compound  system  method  result
protonolysis reaction CoCl₂(g) + HCOOH(g) → Co(HCOO)Cl(g) + HCl(g)  -  ωB97X-D3(BJ)  d(Co-Cl) for the reacting bond of reactant 1 2.09 Å; Co–Cl Mayer bond order in the first reactant (reacting bond) 1.13; q_Hirshfeld(Co) in the first reactant 0.44 e; H–O bond length (reacting bond, second reactant) 0.97 Å; Mayer bond order (MBO) of the reactive H–O bond in the second reactant 0.95
the gas-phase ligand exchange Co(tmeda)Cl2 + Al(CH3)3 → Co(tmeda)(CH3)Cl + Al(CH3)2Cl  tmeda: tetramethylethylenediamine  ωB97X-D3(BJ)  d(Co-Cl) for the reacting bond of reactant 1 2.21 Å; Co–Cl Mayer bond order in the first reactant (reacting bond) 0.85; q_Hirshfeld(Co) in the first reactant 0.26 e; Al–C bond length (reacting bond, second reactant) 1.96 Å; Mayer bond order (MBO) of the reactive Al–C bond in the second reactant 1.05; q(Al) (Hirshfeld, second reactant) 0.59 e